DFT results

Formula, Symmetry, Functional, Remark, Mixing enthalpy with respect to P4/mmm WRu2Ni and P4/mmm WPt2Ni [meV/atom]
W2RuPt3Ni2, Fmmm, DFT-r2SCAN, doubtful: the cell and its end members may not have kept one structure, -21.31